DFT results

With r²SCAN, we obtain for AlNi5Co2 (space group I4/mmm) a G of 79 GPa and a Young's modulus of elasticity of 210 GPa.
Calculations on Nb6Zr13C18O2 (space group R-3m) with r²SCAN yield a mass per unit volume of 6.84 g/cm³, an E_hull (compound itself excluded from the hull) of 106 meV atom⁻¹, an energy of cohesion of 7.56 eV atom⁻¹ and an electronic density of states at the Fermi level N(EF) of 0.39 per eV per atom.